First-principles data

* monoclinic HfO2 (space group P21/c), Si on Hf's site next to Zr on Hf's site, charge +1, spin 1/2, about C1 symmetry, nucleus: Hf with 7 O at 2.05 to 2.23 Å, 2.18 Å from the atom with the most spin: DFT-HSE06 (remark: the isotropic part lacks core polarization) principal ¹⁷⁷Hf hyperfine value (smallest in size) -8.17 MHz, principal ¹⁷⁷Hf hyperfine value (middle in size) -8.86 MHz, principal ¹⁷⁷Hf hyperfine value (largest in size) -9.09 MHz